{"compound": "Bi₃YLu₂O₉", "space_group": "P31m, #157", "method": "SCAN", "remark": "doubtful: it includes the strain energy of another functional's geometry", "energy of mixing from BiYO3 and BiLuO3 in the P3m1 structure [meV/atom]": 0.914}